Simulation summary

Formula	System	Theory	Remark	Lowest-formation-energy charge state with the Fermi level at the valence band edge of amorphous ZrO2 [e]	q(E_F = E_CBM), a-ZrO2 [e]
near-interfacial V_O in an amorphous ZrO2/Al2O3 bilayer, both layers amorphous	interface 2, depth 0.5 Å into a-Al2O3, CN(Al) = 2, CN(Zr) = 1	r²SCAN	one site in one model; shallow levels aren't counted; a nearby site is lower; a lower state of another sort isn't counted; a lower structure may be missing	2	0.00